DFT results

At the r²SCAN-L level, the (001) surface of Al2MoO6 [P42/mnm] (4.3 Å film) (remark: doubtful: it includes the strain energy of another functional's geometry) shows a γ_surf of 1.93 J m⁻². At the DFT (PBEsol) level, magnesium tungstate [I4₁/a, no. 88] shows a conduction-band effective mass of 1.54 m_0. At the r²SCAN+D3(BJ) level, the (110) surface of VPd2Zn [P4/mmm] (7.7 Å film) shows a workfunction of 4.49 eV. According to r2SCAN meta-GGA, a neutral germanium antisite on the aluminum site (Ge_{Al}) in Y₃IrAl₃SnGe [P3, no. 143] (27-site supercell, all Δμ = 0 relative to the elemental phases) has a formation enthalpy of 0.90 eV. At the PBE0 level, a germanium dopant on an antimony site (Ge_{Sb}) in Cs₂K₂ZnSb₂ [R3̄m, no. 166] (1 out of 8) (remark: doubtful) shows a calculated largest gap near E_F of 1.407 eV and a calculated energy gap between occupied and unoccupied states of 1.407 eV. At the r2SCAN meta-GGA level, a neutral nitrogen interstitial (Nᵢ) in Ag₃Ga₂Al₆ [R3̄m, no. 166] (44-site supercell, all Δμ = 0 relative to the elemental phases) shows a formation enthalpy of -1.45 eV. According to DSH, an antimony dopant on a tellurium site (Sb_{Te}) (3-fold site) in BiTeO₄ [P1, no. 1] (1 out of 8) has a calculated energy gap between occupied and unoccupied states of 1.754 eV, a net spin magnetisation per cell of 1 μB and a largest single-site spin moment (m_max) of 0.175 μB. According to r²SCAN+D3(BJ)-ATM, a neutral vacancy on the chlorine sublattice (V_{Cl}) in Cs₂PtCl₂Br₂ [Pmm2, no. 25] (simulation box of 28 atoms) has a net spin magnetisation per cell of 1 μB and a largest single-site spin moment (m_max) of 0.510 μB. At the r2SCAN meta-GGA level, silver lanthanum molybdate [I4̄, no. 82] shows a unit cell dimension a of 5.372 Å, a length of lattice vector c of 11.57 Å, a mass per unit volume of 5.639 g/cm³, a nearest-neighbor distance averaged over all atoms of 1.902 Å and an average nearest-neighbor distance around Mo (CN = 4) of 1.781 Å. At the DD-PBE0 level, a neutral copper interstitial (Cuᵢ) in AuAgF₆ [P312, no. 149] (simulation box of 24 atoms) (remark: doubtful) shows a calculated largest gap near E_F of 0.455 eV. At the MACE-MPA-0 (machine-learned potential) level, Hf₅Mn₄Ru [P4/mmm, no. 123] shows a c44 of 72.03 GPa, a ν (Hill average) of 0.255, a polycrystalline longitudinal sound velocity of 4.471 km/s, a transverse sound velocity v_t of the polycrystalline aggregate of 2.563 km/s and a Debye temperature (elastic) of 335.3 K. According to HSE06 hybrid DFT, a tellurium dopant on a sulfur site (Te_{S}) in BeCu₂SiS₄ [I4̄2m, no. 121] (1 out of 20) has a unit cell dimension a of 5.036 Å, a length of lattice vector c of 10.84 Å, an average bond length at the dopant site (4 nearest neighbors) of 2.473 Å and a relative change in volume per atom of 2.182 %. At the r²SCAN+rVV10 level, VCo₃ [Pm3̄m, no. 221] shows a density of states N(E) averaged over approximately E_F ± 0.4 eV of 0.778 states/eV per atom. At the DFT (PBEsol) level, a neutral mercury antisite on the selenium site (Hg_{Se}) (next to 1 Mg and 3 Zn) in MgHgZnSe₃ [P3m1, no. 156] (simulation box of 24 atoms) shows a calculated largest gap near E_F of 0.390 eV and a calculated energy gap between occupied and unoccupied states of 0.048 eV. According to MACE-MPA-0 (machine-learned potential), MnCo₃ [I4/mmm, no. 139] has a volume per atom of 11.2 A^3/atom. According to PET-OMAD-S (machine-learned potential), MgAgLa4HgSn [Pmmm] (remark: doubtful: it relaxed to a cell whose proportions differ from the given one's by over 8%) has a compression modulus of 47 GPa. According to r2SCAN meta-GGA, HfNi₄ [I4/m, no. 87] has a unit cell dimension a of 5.797 Å, a length of lattice vector c of 3.655 Å, a mass per unit volume of 11.17 g/cm³, a nearest-neighbor distance averaged over all atoms of 2.450 Å and an average nearest-neighbor distance around Hf (CN = 12) of 2.623 Å. According to r²SCAN+rVV10, a neutral vacancy on the indium sublattice (V_{In}) (next to 3 As and 1 P) in In₂Ga₂PAs₃ [Pm, no. 6] (simulation box of 32 atoms) (remark: doubtful) has a net spin magnetisation per cell of 0.111 μB and a largest single-site spin moment (m_max) of 0.068 μB. At the r2SCAN meta-GGA level, a neutral As interstitial in La2Ir4CuAs3 [P-4m2] (30-atom cell, from the pure elements) shows a formation enthalpy of 2.80 eV. According to N12, In₂FeCo₉N₃ [P3̄m1, no. 164] (remark: doubtful: it includes the strain energy of another functional's geometry) has a formation energy from the elements of -0.09 eV per atom. According to r2SCAN meta-GGA, ScInN₂ [Pmc2₁, no. 26] has a harmonic mean of the directional hole effective masses of 1.617 m_0, a Voigt–Reuss–Hill shear modulus of 47.29 GPa, an E_VRH of 127.7 GPa, a ν (Hill average) of 0.350, a polycrystalline longitudinal sound velocity of 6.279 km/s and a transverse sound velocity v_t of the polycrystalline aggregate of 3.018 km/s. At the r²SCAN+D3(BJ) level, La₂SeSTe₄ [Amm2, no. 38] shows a density of states N(E) averaged over approximately E_F ± 0.2 eV of 0.155 states/eV per atom. At the optB86b-vdW level, the (100) surface of AcHO2 [P21] (17.0 Å film) shows an ionization potential of 4.62 eV. According to DFT (PBEsol), SrCaMg4O6 [C2/m] has an average electronic part of the relative permittivity of 3.560 and a long-wavelength refractive index n_∞ averaged over polarisation directions of 1.887.